compound; system; method; remark; result
gas-phase dissociative ionization e⁻ + HfCl3(Me-amd) → HfCl3 + Me-amd⁺ (rearranged) + 2 e⁻; Me-amd: N,N'-dimethylacetamidinato; r2SCAN-D4//ωB97X-D3(BJ); not checked against measurements; thermochemical threshold E_th(0 K) 13.20 eV
H-Si(111) surface with each top Si atom singly terminated; etch step (*Si)3SiH + F(g) → (*Si)3Si• + HF(g) (F• taking H), 1.15 nm² cell; RPBE//r2SCAN+rVV10; not checked against measurements; "ΔE (separated reactants → separated products) -2.60 eV; reaction energy before product desorption (relative to isolated reactants) -2.63 eV; desorption energy of the gas-phase product 0.03 eV"